Calculated properties

At the PBEsol level, wurtzite AlN co-doped with Ga (12.5% of cation sites) and La (12.5% of cation sites) (unstressed, one Al36Ga6La6N48 SQS, +P to −P along the lowest unconstrained path located, 48 f.u. switched) (remark: not checked against measurements) shows a polarisation switching barrier of 49.3 meV per formula unit.
At the TASK level, a near-interface V_Si at SiO2/4H-SiC(11-20) (5.3 Å inside the 4H-SiC as measured from interface 1, site with 4 bonds to C) (remark: one site in one model; the defect moves or rebonds away from this site; the same calculation in HSE06 missed its lab check) shows a spacing of the (q/q−1) and (q+1/q) charge transition levels, U_eff = ε(q/q−1) − ε(q+1/q), at q = +1 of 0.77 eV, a spacing of the (q/q−1) and (q+1/q) charge transition levels, U_eff = ε(q/q−1) − ε(q+1/q), at q = 0 of -0.92 eV and a spacing of the (q/q−1) and (q+1/q) charge transition levels, U_eff = ε(q/q−1) − ε(q+1/q), at q = -1 of 1.05 eV.
According to r2SCAN on r2SCAN+rVV10 geometries, a surface O atom (bonded to H and Si, and to Ga of the adsorbate; donating an H bond to O; 0.1 Å below the adsorbate-free surface's top heavy atom) beside intact adsorbed GaCl3 on silicon (100) surface (2×1) whose dimers each carry one hydrogen atom and one OH group, with all the groups on the same side of the row (θ = 0.85 nm⁻²) (remark: the surface is metastable, as it has a lower form) has an O Bader charge (ground state) of -1.47 e and a Bader charge on O in the core-hole state, including the charge of the hole of -1.10 e.
According to PBEsol ΔSCF on r2SCAN+rVV10 geometries, a surface Ti atom (bonded to 5 N, and to Cl of the adsorbate; level with the adsorbate-free surface's top heavy atom; one of 3 alike) beside intact adsorbed GaCl3 on clean TiN(100) surface (θ = 0.86 nm⁻²) (remark: its lab check passed, but had no case like this; partly dissociated, with a bond stretched by over 18%; its calibration, in a metal, may not carry over; at best metastable, as a reacted form is lower) has an EB(Ti 2p3/2) (EF = 0, calibrated to one experimental line) of 454.99 eV.
According to r2SCAN on HSE06 geometries, a Ga dopant on an Al site paired with Cu at an interstitial site in sapphire (alumina) (charge 0, spin 1/2, about C3 symmetry, nucleus: O with 3 Al at 1.80 to 1.90 Å and 1 Cu at 2.16 Å, 2.31 Å from the atom with the most spin, mean of 3 alike) (remark: this charge is never the stable one) has a ¹⁷O NQCC of -1.95 MHz and a spin density integrated over the atom's Voronoi cell of 0.112 electrons.
According to DD-PBE0 on HSE06 geometries, a Pd dopant on a Si site in 4H-silicon carbide (4H polytype, charge -1, spin 3/2, on the hexagonal site of Si, about C3v symmetry, nucleus: C with 3 Si at 1.83 to 1.84 Å and 1 Pd at 2.09 Å, 2.09 Å from the atom with the most spin) has an isotropic ¹³C hyperfine coupling constant of 15.6 MHz, a ¹³C anisotropic hyperfine parameter b (A∥ = a + 2b) of 7.68 MHz and a spin density integrated over the atom's Voronoi cell of 0.289 electrons.
According to r2SCAN-D4//ωB97X-D3(BJ), the reactant complex of the gas-phase ligand exchange Ta(CH3)F4 + Al(CH3)3 → Ta(CH3)2F3 + Al(CH3)2F (singlet) (remark: not checked against measurements) has an enthalpy at 298 K with respect to the infinitely separated reactants of -43.1 kJ mol⁻¹.
At the r2SCAN+rVV10 level, Br/GaAs(110) with 11.8 Br atoms nm⁻² adsorbed on the originally clean surface (surface unit cell of 1.35 nm²) (remark: a rebuilt layer, which a real surface needn't reach) shows a mean Bader charge of lifted surface As bonded to 2 Br from the added atoms, before modification of -0.63 e and an average Bader charge after modification on lifted surface As bonded to 2 added Br of 0.74 e.
According to HSE06, In on Hf's site next to Lu on Hf's site in monoclinic HfO2 [P21/c] (net spin 1 μB at charge -1 and 0 μB at charge -2, in a metastable form at charge -2) (remark: one charge is never the lowest (negative U); the pair isn't bound at some charges; the host also self-traps holes; from an extrapolated curve; such barriers missed their lab check, and real ones can be far lower) has a classical barrier for hole capture at charge state -2 (configuration-coordinate diagram) of 0.00 eV and a ΔEb for h⁺ capture (Marcus), initial charge state -2 of 0.00 eV.
According to r2SCAN, an O atom (bonded to 1 In, 1 Ga and 1 Zn; to 2 In, 1 Ga and 1 Zn without the defect; 3.11 Å from the defect) at an O vacancy holding one H (charge -1; as H on metal; the missing O was bonded to 2 In, 1 Ga and 1 Zn; nearest metals Zn at 2.0 Å, In at 2.2 Å, In at 2.3 Å, Ga at 2.5 Å and Ga at 3.3 Å) in amorphous In-Ga-Zn-O (In:Ga:Zn = 4:1:1) (remark: such values missed their lab check; a learned potential made the glass; it may ionize in a larger cell; metals trap two of the electrons, and in HSE06 such forms are almost never as stable as charge +1) has a ¹⁷O quadrupolar coupling constant C_Q of 4.17 MHz and an asymmetry ηQ of the quadrupole coupling tensor of 0.23.
At the r2SCAN+rVV10 level, polar orthorhombic (Pca21) HfO2 with La on 6.25% of the cation sites and compensating vacancies on 1.56% of the O sites ((111) film at 0% biaxial strain, one quasi-random Hf30La2O63 cell, uniform polarization reversal through the tetragonal structure) (remark: this method missed its lab check; the tetragonal structure is distorted; real films switch at far lower fields) shows an intrinsic switching field from the maximum slope of the energy path, forward of 20.4 MV/cm and an Ec,int from the path's maximum slope, backward direction of 9.2 MV/cm.
At the r2SCAN+rVV10 level, the reaction O-H* + Fe(iPr-amd)2 → O-Fe(iPr-amd)* + HiPr-amd (first ligand exchange; iPr-amd = N,N'-diisopropylacetamidinato) on alpha-cristobalite SiO2 (101) surface, single silanol coverage 4.9 /nm² (surface cell area 1.63 nm²) shows a d_Fe-O (new bond, final state) of 1.84 Å.
According to a mean-field microkinetic model on rev-vdW-DF2 (worse than guessing on published processes), molybdenum thermal ALD on the Mo(111) surface by alternating MoF6 and B2H6 pulses (doses: 10 Pa for 2 s then 100 Pa for 10 s, with 5 s purges) (remark: this model missed its lab check; saturation is unsure, as dense layers rebuild the surface; no growth of Mo, with solid MoB favoured; that may be false, as this functional puts deposition too far uphill) has a net Mo loading per cycle at T = 100 °C of -0.095 atoms/nm².
According to rev-vdW-DF2, the reaction Rh(EtCp)(chd)* → Rh(cyclo[CH2CHCHCHCHCH])(EtCp)* + H* on Rh(211) precovered with 7.9 NH per nm² (1.78 nm² cell, chd: 1,3-cyclohexadiene) has a C-H bond length in the transition state (breaking bond) of 1.95 Å, a magnitude of the imaginary frequency at the transition state in the rigid-slab approximation of 104 cm-1, a q_Bader(ads) at the TS of -0.12 e and a ΔZPE‡ (forward) of -0.16 eV.
According to HSE06, Si on B's site next to a vacancy of B in h-BN [P63/mmc] (at the measured lattice, charge -1, spin 1/2, about C1 symmetry, nucleus: N with 2 B at 1.40 Å, with the most spin) has a Np↑ − Np↓ in the atom's PAW sphere of 0.435 electrons.
At the LAK + defect scattering theory level, the O_Li-derived rearranged defect in lithium aluminide [Fd-3m, #227] (remark: not checked against measurements; a host atom left its site as it relaxed) shows a residual resistivity per atomic percent in the dilute limit of 164 μΩ cm per at.%.
At the optB88-vdW//rev-vdW-DF2 level, adsorbed Br atom on the Si-terminated (110) surface of Mo3Si carrying 11.8 preadsorbed Si per nm² (1.35 nm² surface supercell) (remark: the same calculation in rev-vdW-DF2 missed its lab check on clean surfaces; the surface itself rearranges) shows an E_ads (negative if bound) of -2.97 eV and an adsorption energy penalty vs. the clean surface (positive = weaker binding) of -0.05 eV.
According to rev-vdW-DF2, AlH2(Me-amd) adsorbed on Al-terminated Ni2Al3(10-11) (Me-amd: N,N'-dimethylacetamidinate) has a change in zero-point vibrational energy (ZPVE) upon adsorption of 0.03 eV, an adsorption-induced work function change at a coverage of one adsorbate per 1.21 nm² of -0.14 eV and a highest unscaled harmonic adsorbate frequency ω_max of 3012 cm-1.
At the harmonic transition-state theory on optB88-vdW//rev-vdW-DF2 level, the reaction AlI3* + NiCl2* → AlClI3* + NiCl* on Al-terminated NiAl(100) (remark: the same calculation in rev-vdW-DF2 missed its lab check on barriers; an adsorbate has partly split; close to its periodic image, so may depend on the cell's size; further bonds break past the saddle) shows a common logarithm of the rate constant of the back reaction in s⁻¹ per site, at 300 °C and unit coverages of 5.9.
According to LAK on r2SCAN geometries, an In atom (bonded to 6 O; 2.73 Å from the defect) at an O vacancy holding two H (charge +2; as one H on metal and a hydroxyl; the missing O was bonded to 1 In and 3 Zn; nearest metals In at 1.9 Å, Zn at 2.2 Å, Zn at 2.2 Å, Zn at 2.3 Å and In at 3.3 Å) in amorphous In-Zn-O with In:Zn = 1:3 (remark: such values missed their lab check, which had only other elements; a learned potential made the glass) has a ¹¹⁵In C_Q of -182 MHz.
According to optB86b-vdW, a bilayer of GaSe-type GaInSe2 (Se-In-Ga-Se from the bottom) on ZrSe2 in AbC BaaB stacking (sites lettered from the bottom, anions in capitals, strained to a common lattice) (remark: not checked against measurements; sensitive to the choice of valence shells) has an energy relative to AbC AccA stacking of 16.88 meV per unit cell and a vdW gap d_vdW (atomic plane to atomic plane) of 3.125 Å.
At the BEEF-vdW on rev-vdW-DF2 geometries level, an ordered monolayer of the carboxylic acid C19H38O2 (R-COOH → RCOO* + ½ H2, R = octadecyl) on bare β-Mo2N(001) (5.54 molecules per nm², 1 per cell) (remark: not checked against measurements; r2SCAN+rVV10's magnetism here may be an artefact) shows a WF of the uncoated surface of 4.06 eV.
At the r2SCAN level, a Zn atom (bonded to 4 O at 1.93 to 2.08 Å) in amorphous In-Zn-O with In:Zn = 1:5 (pristine structure from quench run 6) (remark: such values missed their lab check; a learned potential made the glass) shows a ⁶⁷Zn quadrupolar coupling constant C_Q of 30.8 MHz and an asymmetry ηQ of the quadrupole coupling tensor of 0.70.
According to r2SCAN+rVV10, a free-standing (0001) film of 6 cation layers cut from wurtzite (P63mc) GaN (2×2 cell, with 4 × (F⁻ added on the positive face and H⁺ added on the negative face) per 35 Å² cell) (remark: not checked against measurements; unsure, as the film's gap is nearly or fully closed in r2SCAN+rVV10; rough) has a singlet-to-triplet excitation energy of 1.4 eV.